DFT results

With r2SCAN molecular dynamics, we obtain for one impact of a neutral 25 eV Ar atom on bare Si(100), with buckled dimers (p(2×2)) (incident at 55° from the normal, on a line that passes 0.80 Å from Si at the top and 1.31 Å from Si 1.4 Å below the top, slab at 0 K, depths below the host's highest atom, negative above it) (remark: one trajectory, not a mean) a kinetic energy carried by the projectile 43.6 fs into the trajectory of 10.14 eV, a kinetic energy carried by the projectile 72.8 fs into the trajectory of 9.08 eV, a kinetic energy carried by the projectile 102.1 fs into the trajectory of 9.47 eV, a kinetic energy carried by the projectile 131 fs into the trajectory of 9.25 eV and a kinetic energy carried by the projectile 160.1 fs into the trajectory of 9.41 eV.
With r2SCAN molecular dynamics, we obtain for one impact of a neutral 25 eV Kr atom on fluorinated monoclinic HfO2(-111) at a coverage of 18.3 F nm⁻² (straight down the normal, aimed 1.14 Å off the F atom sitting 1.0 Å above the top and 1.30 Å off the Hf atom sitting 0.5 Å below the top, slab at 0 K, at the point of strongest force on the projectile) (remark: the total energy wasn't well conserved; one trajectory, not a mean) an Ek(projectile) of 4.83 eV.